## diffusion of the pair of substitutional Ta and a vacancy on Si sites along the Σ11 (113)[1-10] symmetric tilt grain boundary in fluorite NiSi2
RPBE results
remark: not checked against measurements
segregation energy from the same defect in bulk NiSi2 (negative if bound): -1.43 eV